When a Na contact to AlSb(110) is calculated with r2SCAN with HSE06 band edges (remark: this method failed a lab check: a barrier's change between two contacts on one III–V crystal; this method failed a lab check: a barrier's change between two nitrides or other such compounds on Si or Ge), the electron barrier is 0.660 eV and the hole barrier is 0.911 eV.
When Pnnm CuSe2(010) on P63mc GaN(11-20) is calculated with r2SCAN+rVV10, the shortest distance across is 1.90 Å and the interface dipole is 0.0236 eV.
We ran r2SCAN with hybrid band edges on an a-Al0.5Sr0.5O0.76N0.33 gate dielectric on GaN (remark: a learned potential made the glass; this method failed a lab check: barrier for electrons) and found that its electron barrier is 1.32 eV.
When Si0.0625Ge0.9375/Si0.875Ge0.125 on Si0.375Ge0.625(001) is calculated with HSE06 with spin–orbit coupling, the electron barrier from the first layer into the second is -0.616 eV, the hole barrier from the first layer into the second is 0.596 eV, the calculated first layer's gap is 0.769 eV and the calculated second layer's gap is 0.750 eV.
We ran PBEsol on BiHf2InO8 (P2, monoclinic) and found that its energy of formation is -2.34 eV/atom.
We ran r2SCAN with HSE06 band edges on an Er contact to Ga2AsSb(001) (remark: this method failed a lab check: a barrier's change between two contacts on one III–V crystal; this method failed a lab check: a barrier's change between two nitrides or other such compounds on Si or Ge; 4f levels left out) and found that its electron barrier is 0.112 eV and its hole barrier is 0.299 eV.
When monolayer SnS2 stacked on monolayer phosphorene is calculated with r2SCAN+rVV10 (remark: unreliable, as it has next to no gap), the binding energy is 15.6 meV/Å², the spacing is 3.40 Å and the interface dipole is 0.113 eV.
We ran r2SCAN on B5CoTa3 (P-62m, hexagonal) and found that its density is 12.31 g/cm³, its energy above competing phases is 88 meV/atom, its cohesive energy is 7.25 eV/atom and its states at Fermi level is 0.30 per eV per atom.
We ran r2SCAN+rVV10 on the BaNbO3(100)/Ag(100) interface and found that its work of separation is 1.29 J/m², its shortest distance across is 2.52 Å and its contact potential is -1.83 eV.
When the RbF(100)/Sr3Ti2O7(001) interface is calculated with r2SCAN+rVV10, the work of separation is 0.908 J/m², the shortest distance across is 2.60 Å and the interface dipole is -1.26 eV.
When the (01-12) surface of Ni3InSn (R-3m) (no spin) is calculated with r2SCAN, the work function is 4.63 eV.
When LaZn(110)/CaS(100) is calculated with r2SCAN+rVV10 with HSE06 band edges (remark: this method failed a lab check: a barrier's change between two metals on one substrate), the electron barrier is 0.368 eV and the hole barrier is 3.03 eV.